DFT results

compound  space group  theory  remark  maximum zone-center phonon frequency (no LO-TO splitting) [1/cm]
MgZn7S5Se3  P3m1  DFT-PBEsol  without LO-TO splitting  390